DFT results

formula & case & theory & remark & Zn 2p3/2 BE shift referenced to Zn bonded to 2 C in the free diethylzinc molecule [eV] & initial-state part of the Zn 2p3/2 shift (relative to Zn bonded to 2 C in gaseous ZnEt2) [eV] & final-state (screening) part of the Zn 2p3/2 shift (relative to Zn bonded to 2 C in gaseous ZnEt2) [eV] \\
\hline
bare wurtzite ZnO(10-10) & Zn atom (in C2H5Zn; bonded to C, and to O of the surface) of the adsorbed product of the step ZnEt2 → ZnEt* + Et*, coverage 0.75 per nm² & r²SCAN ΔSCF on r²SCAN+rVV10 geometries & not checked against measurements; the product may have lower forms & -0.80 & 0.49 & -1.29 \\